| Formula | Symmetry | Theory | Result |
|---|---|---|---|
| BaRh5Sb2 | Immm | r²SCAN | plasma frequency 3.50 eV; rms Fermi velocity 3.86 ×10⁵ m/s; resistivity times mean free path 16.9 ×10⁻¹⁶ Ω m²; lowest plasma frequency 3.17 eV; highest plasma frequency 3.94 eV; resistivity times mean free path along best axis 14.1 ×10⁻¹⁶ Ω m² |
| Au$_4$In$_3$Sn | #139 | r²SCAN | plasma frequency 8.34 eV; rms Fermi velocity 12.7 ×10⁵ m/s; resistivity times mean free path 9.44 ×10⁻¹⁶ Ω m²; lowest plasma frequency 8.30 eV; highest plasma frequency 8.42 eV; resistivity times mean free path along best axis 9.22 ×10⁻¹⁶ Ω m² |
| Ba$_3$Mg$_3$In$_8$ | #71 | r²SCAN | plasma frequency 3.06 eV; rms Fermi velocity 5.87 ×10⁵ m/s; resistivity times mean free path 33.1 ×10⁻¹⁶ Ω m²; lowest plasma frequency 2.46 eV; highest plasma frequency 3.56 eV; resistivity times mean free path along best axis 27.5 ×10⁻¹⁶ Ω m² |
| Sc$_2$HfB$_6$ | #191 | r²SCAN | plasma frequency 5.05 eV; rms Fermi velocity 6.38 ×10⁵ m/s; resistivity times mean free path 12.7 ×10⁻¹⁶ Ω m²; lowest plasma frequency 4.35 eV; highest plasma frequency 5.36 eV; resistivity times mean free path along best axis 11.1 ×10⁻¹⁶ Ω m² |
| Mg$_4$ZrZn$_5$ | #123 | r²SCAN | plasma frequency 5.32 eV; rms Fermi velocity 7.79 ×10⁵ m/s; resistivity times mean free path 14.6 ×10⁻¹⁶ Ω m²; lowest plasma frequency 4.14 eV; highest plasma frequency 5.82 eV; resistivity times mean free path along best axis 12.7 ×10⁻¹⁶ Ω m² |
| SrPt$_2$In$_4$ | #62 | r²SCAN | plasma frequency 3.99 eV; rms Fermi velocity 5.84 ×10⁵ m/s; resistivity times mean free path 19.2 ×10⁻¹⁶ Ω m²; lowest plasma frequency 2.39 eV; highest plasma frequency 5.58 eV; resistivity times mean free path along best axis 10.5 ×10⁻¹⁶ Ω m² |
| Zr$_2$TlC MAX phase | - | r²SCAN | plasma frequency 3.89 eV; rms Fermi velocity 6.17 ×10⁵ m/s; resistivity times mean free path 21.3 ×10⁻¹⁶ Ω m²; lowest plasma frequency 1.78 eV; highest plasma frequency 4.59 eV; resistivity times mean free path along best axis 15.8 ×10⁻¹⁶ Ω m² |
| MgAg$_2$Ga$_5$ | #55 | r²SCAN | plasma frequency 7.06 eV; rms Fermi velocity 10.4 ×10⁵ m/s; resistivity times mean free path 11.0 ×10⁻¹⁶ Ω m²; lowest plasma frequency 6.29 eV; highest plasma frequency 7.83 eV; resistivity times mean free path along best axis 9.14 ×10⁻¹⁶ Ω m² |
| NiAl$_6$Si$_2$ | #189 | r²SCAN | plasma frequency 5.64 eV; rms Fermi velocity 7.57 ×10⁵ m/s; resistivity times mean free path 13.1 ×10⁻¹⁶ Ω m²; lowest plasma frequency 4.71 eV; highest plasma frequency 7.14 eV; resistivity times mean free path along best axis 9.20 ×10⁻¹⁶ Ω m² |
| Ta$_2$Ge | #62 | r²SCAN | plasma frequency 3.29 eV; rms Fermi velocity 4.65 ×10⁵ m/s; resistivity times mean free path 22.5 ×10⁻¹⁶ Ω m²; lowest plasma frequency 2.64 eV; highest plasma frequency 3.62 eV; resistivity times mean free path along best axis 19.2 ×10⁻¹⁶ Ω m² |
| PuI$_2$ | #186 | r²SCAN+rVV10 | plasma frequency 0.81 eV; rms Fermi velocity 1.27 ×10⁵ m/s; resistivity times mean free path 109 ×10⁻¹⁶ Ω m²; lowest plasma frequency 0.14 eV; highest plasma frequency 0.99 eV; resistivity times mean free path along best axis 74.0 ×10⁻¹⁶ Ω m² |
| BaAlSi | P-6m2 | r²SCAN | plasma frequency 3.38 eV; rms Fermi velocity 5.16 ×10⁵ m/s; resistivity times mean free path 22.6 ×10⁻¹⁶ Ω m²; lowest plasma frequency 2.28 eV; highest plasma frequency 3.81 eV; resistivity times mean free path along best axis 18.0 ×10⁻¹⁶ Ω m² |
| TaRh$_6$In$_5$ | #65 | r²SCAN | plasma frequency 3.85 eV; rms Fermi velocity 5.27 ×10⁵ m/s; resistivity times mean free path 18.2 ×10⁻¹⁶ Ω m²; lowest plasma frequency 2.42 eV; highest plasma frequency 5.33 eV; resistivity times mean free path along best axis 9.86 ×10⁻¹⁶ Ω m² |
| BaPdZrS$_3$ | #11 | r²SCAN | plasma frequency 0.31 eV; rms Fermi velocity 1.67 ×10⁵ m/s; resistivity times mean free path 940 ×10⁻¹⁶ Ω m²; lowest plasma frequency 0.19 eV; highest plasma frequency 0.42 eV; resistivity times mean free path along best axis 543 ×10⁻¹⁶ Ω m² |
| La$_2$Zn$_2$Sn | #127 | r²SCAN | plasma frequency 3.19 eV; rms Fermi velocity 4.52 ×10⁵ m/s; resistivity times mean free path 23.6 ×10⁻¹⁶ Ω m²; lowest plasma frequency 3.07 eV; highest plasma frequency 3.26 eV; resistivity times mean free path along best axis 22.5 ×10⁻¹⁶ Ω m² |
| SrIr$_4$Bi$_{12}$ | #204 | r²SCAN+rVV10 | plasma frequency 2.40 eV; rms Fermi velocity 4.12 ×10⁵ m/s; resistivity times mean free path 41.9 ×10⁻¹⁶ Ω m² |
| Tl3Pu2VS6 | C2/m | r²SCAN | plasma frequency 0.58 eV; rms Fermi velocity 1.78 ×10⁵ m/s; resistivity times mean free path 280 ×10⁻¹⁶ Ω m²; lowest plasma frequency 0.22 eV; highest plasma frequency 0.88 eV; resistivity times mean free path along best axis 132 ×10⁻¹⁶ Ω m² |
| TiCoCuIn | #216 | r²SCAN | plasma frequency 2.02 eV; rms Fermi velocity 2.37 ×10⁵ m/s; resistivity times mean free path 31.2 ×10⁻¹⁶ Ω m² |
| Cs$_2$TlAg$_2$Br$_7$ | #139 | r²SCAN+rVV10 | plasma frequency 2.33 eV; rms Fermi velocity 6.18 ×10⁵ m/s; resistivity times mean free path 56.4 ×10⁻¹⁶ Ω m²; lowest plasma frequency 0.23 eV; highest plasma frequency 2.85 eV; resistivity times mean free path along best axis 37.7 ×10⁻¹⁶ Ω m² |
| La$_6$AsP$_3$S$_2$ | #12 | r²SCAN+rVV10 | plasma frequency 3.64 eV; rms Fermi velocity 6.86 ×10⁵ m/s; resistivity times mean free path 26.4 ×10⁻¹⁶ Ω m²; lowest plasma frequency 3.57 eV; highest plasma frequency 3.74 eV; resistivity times mean free path along best axis 25.8 ×10⁻¹⁶ Ω m² |
| Sc$_2$AlB$_6$ | #191 | r²SCAN | plasma frequency 4.55 eV; rms Fermi velocity 5.74 ×10⁵ m/s; resistivity times mean free path 15.1 ×10⁻¹⁶ Ω m²; lowest plasma frequency 3.82 eV; highest plasma frequency 5.73 eV; resistivity times mean free path along best axis 9.46 ×10⁻¹⁶ Ω m² |
| YCu$_{11}$Zn | #12 | r²SCAN | plasma frequency 5.26 eV; rms Fermi velocity 6.40 ×10⁵ m/s; resistivity times mean free path 12.1 ×10⁻¹⁶ Ω m²; lowest plasma frequency 4.31 eV; highest plasma frequency 5.71 eV; resistivity times mean free path along best axis 10.5 ×10⁻¹⁶ Ω m² |
| CaScIn$_2$ | #123 | r²SCAN | plasma frequency 4.22 eV; rms Fermi velocity 7.65 ×10⁵ m/s; resistivity times mean free path 22.7 ×10⁻¹⁶ Ω m²; lowest plasma frequency 2.89 eV; highest plasma frequency 4.74 eV; resistivity times mean free path along best axis 18.6 ×10⁻¹⁶ Ω m² |
| LiCdZn$_2$F$_8$ | #12 | r²SCAN | plasma frequency 1.31 eV; rms Fermi velocity 1.45 ×10⁵ m/s; resistivity times mean free path 47.2 ×10⁻¹⁶ Ω m²; lowest plasma frequency 0.50 eV; highest plasma frequency 2.00 eV; resistivity times mean free path along best axis 23.2 ×10⁻¹⁶ Ω m² |
| Na$_2$Pt$_3$In | #166 | r²SCAN | plasma frequency 4.76 eV; rms Fermi velocity 6.62 ×10⁵ m/s; resistivity times mean free path 15.3 ×10⁻¹⁶ Ω m²; lowest plasma frequency 4.59 eV; highest plasma frequency 5.08 eV; resistivity times mean free path along best axis 13.6 ×10⁻¹⁶ Ω m² |
| La$_3$InSn$_6$ | #65 | r²SCAN | plasma frequency 3.81 eV; rms Fermi velocity 5.63 ×10⁵ m/s; resistivity times mean free path 21.4 ×10⁻¹⁶ Ω m²; lowest plasma frequency 2.98 eV; highest plasma frequency 4.28 eV; resistivity times mean free path along best axis 17.7 ×10⁻¹⁶ Ω m² |
| La$_6$AuS$_5$ | #12 | r²SCAN+rVV10 | plasma frequency 2.22 eV; rms Fermi velocity 3.00 ×10⁵ m/s; resistivity times mean free path 32.0 ×10⁻¹⁶ Ω m²; lowest plasma frequency 1.93 eV; highest plasma frequency 2.43 eV; resistivity times mean free path along best axis 27.3 ×10⁻¹⁶ Ω m² |
| Ca$_2$NiAtO$_6$ | #14 | r²SCAN+U | plasma frequency 0.32 eV; rms Fermi velocity 1.09 ×10⁵ m/s; resistivity times mean free path 584 ×10⁻¹⁶ Ω m²; lowest plasma frequency 0.27 eV; highest plasma frequency 0.38 eV; resistivity times mean free path along best axis 441 ×10⁻¹⁶ Ω m² |
| Fe$_5$Al$_2$SiB$_2$ | #6 | r²SCAN | plasma frequency 1.45 eV; rms Fermi velocity 1.61 ×10⁵ m/s; resistivity times mean free path 40.9 ×10⁻¹⁶ Ω m²; lowest plasma frequency 1.12 eV; highest plasma frequency 1.92 eV; resistivity times mean free path along best axis 25.4 ×10⁻¹⁶ Ω m² |
| KCo$_2$As$_2$ | #139 | r²SCAN | plasma frequency 3.14 eV; rms Fermi velocity 4.55 ×10⁵ m/s; resistivity times mean free path 23.3 ×10⁻¹⁶ Ω m²; lowest plasma frequency 1.40 eV; highest plasma frequency 3.72 eV; resistivity times mean free path along best axis 16.6 ×10⁻¹⁶ Ω m² |
| AgGa$_2$Sn | #15 | r²SCAN | plasma frequency 6.99 eV; rms Fermi velocity 10.5 ×10⁵ m/s; resistivity times mean free path 11.2 ×10⁻¹⁶ Ω m²; lowest plasma frequency 5.08 eV; highest plasma frequency 7.97 eV; resistivity times mean free path along best axis 8.65 ×10⁻¹⁶ Ω m² |
| CaU$_3$P$_4$ | #65 | r²SCAN | plasma frequency 2.21 eV; rms Fermi velocity 2.40 ×10⁵ m/s; resistivity times mean free path 30.3 ×10⁻¹⁶ Ω m²; lowest plasma frequency 2.07 eV; highest plasma frequency 2.38 eV; resistivity times mean free path along best axis 27.0 ×10⁻¹⁶ Ω m² |